Calculations on a CuO(101) slab in #131 (slab thickness = 5.1 Å) with PW91 yield an average DOS within approximately ±0.2 eV of the Fermi level of 0.706 states/eV per atom.
Calculations on an Ag2F(10-10) slab in #164 (slab thickness = 12.5 Å) with DFT (PBEsol) yield an average DOS within approximately ±0.2 eV of the Fermi level of 0.110 states/eV per atom.
Calculations on a ZrWTe8(110) slab in #89 (slab thickness = 18.3 Å) with DFT (PBEsol) yield an average DOS within approximately ±0.2 eV of the Fermi level of 0.325 states/eV per atom.
With DFT (PBE), we obtain for a TiVO4(100) slab in #65 (slab thickness = 12.9 Å) an average DOS within approximately ±0.2 eV of the Fermi level of 0.278 states/eV per atom, a spin polarization P close to the Fermi level of 99.59 % and a highest spin moment of any atom of 0.944 Bohr magnetons.
With DFT-LDA, we obtain for a L12 Ni3Fe(111) slab (slab thickness = 4.1 Å) an average DOS within approximately ±0.2 eV of the Fermi level of 1.261 states/eV per atom and a highest spin moment of any atom of 2.808 Bohr magnetons.
With DFT-LDA, we obtain for a MnFe2Co2(010) slab in #44 (slab thickness = 3.5 Å) an average DOS within approximately ±0.2 eV of the Fermi level of 1.412 states/eV per atom, a spin polarization P close to the Fermi level of -52.57 % and a highest spin moment of any atom of 3.318 Bohr magnetons.
Calculations on a Pd3CuSn4(10-10) slab in #164 (slab thickness = 10.7 Å) with optB88-vdW yield an average DOS within approximately ±0.2 eV of the Fermi level of 0.397 states/eV per atom.
Calculations on the (11-20) surface of TaInS2 in P-6m2 (9.8 Å film) with DFT (PBEsol) yield an average DOS within approximately ±0.2 eV of the Fermi level of 0.399 states/eV per atom.
Calculations on a VFeCoAl(110) slab in #216 (slab thickness = 5.9 Å) with DFT-LDA yield an average DOS within approximately ±0.2 eV of the Fermi level of 0.830 states/eV per atom and a highest spin moment of any atom of 0.001 Bohr magnetons.
Calculations on a C16 Zr2Rh(101) slab (slab thickness = 6.3 Å) with r2SCAN meta-GGA yield an average DOS within approximately ±0.2 eV of the Fermi level of 1.206 states/eV per atom.
With PBE+D3(BJ), we obtain for 2H-TaS2 in P63/mmc an average DOS within approximately ±0.2 eV of the Fermi level of 0.738 states/eV per atom.
With r2SCAN meta-GGA, we obtain for a PtGe4(101) slab in #125 (slab thickness = 7.6 Å) an average DOS within approximately ±0.2 eV of the Fermi level of 0.272 states/eV per atom.
Calculations on a Ti3NbN4(100) slab in #139 (slab thickness = 8.6 Å) with DFT (PBE) yield an average DOS within approximately ±0.2 eV of the Fermi level of 0.528 states/eV per atom.
With rSCAN, we obtain for an Al(110) slab (slab thickness = 17.0 Å) (remark: doubtful) an average DOS within approximately ±0.2 eV of the Fermi level of 0.480 states/eV per atom.
With DFT-LDA, we obtain for the (110) surface of TiRuNiAl in P4mm (8.7 Å film) an average DOS within approximately ±0.2 eV of the Fermi level of 0.496 states/eV per atom.
With WC, we obtain for a RhCo(11-20) slab in #187 (slab thickness = 8.0 Å) an average DOS within approximately ±0.2 eV of the Fermi level of 1.477 states/eV per atom, a spin polarization P close to the Fermi level of -28.52 % and a highest spin moment of any atom of 2.057 Bohr magnetons.